First-principles data

r²SCAN gives Ti5Rh4Cu in P4/mmm (remark: elastically unstable) a density of 8.09 g cm⁻³.
r2SCAN+rVV10 gives NiGeTe4 in P2/m an absolute value of eQV_zz/h at the germanium nucleus of 10.1 MHz and a position of the highest-frequency peak in the germanium NQR spectrum of 1.68 MHz.
r2SCAN+rVV10 gives Ba2AlS4 in P21/m a C11 of 49.2 GPa, a C12 of 25.2 GPa, a C13 of 29.0 GPa, a C22 of 94.3 GPa, a C23 of 28.2 GPa and a C33 of 60.2 GPa.
r2SCAN+rVV10 predicts that ordered CaTe0.2Se0.8 in I4/m has an E above hull of 20 meV per atom, a cohesive energy of 4.67 eV atom⁻¹, a density of 3.96 g cm⁻³ and a DFT+SOC formation energy of -2.231 eV atom⁻¹.
r²SCAN predicts that Ba2Pt4CuGa3 in P-4m2 has an absolute value of eQV_zz/h at the copper nucleus of 3.86 MHz and a position of the highest-frequency peak in the copper NQR spectrum of 1.93 MHz.
r2SCAN+rVV10 predicts that Tl3La2NdSe6 in C2/m has a Nd 5d electron count per atom (filled states) of 1.8, a Se 4p electron count per atom (filled states) of 4.6 and a centre of gravity of the occupied Se 4p states with respect to the top of the valence band of -2.21 eV.
r²SCAN gives Ba2WN3 in P-1 an atomic volume of 19.7 Å³/atom.
r²SCAN gives Mg6Pd2Cu in P-3m1 a plasma frequency of 6.94 eV, a root-mean-square Fermi velocity of 9.65 ×10⁵ m/s, a λ × ρ_0 of 10.2 ×10⁻¹⁶ Ω m², a plasma frequency along the direction where it is lowest of 6.41 eV, a maximum plasma frequency of 7.19 eV and a ρλ along the most favorable axis of 9.70 ×10⁻¹⁶ Ω m².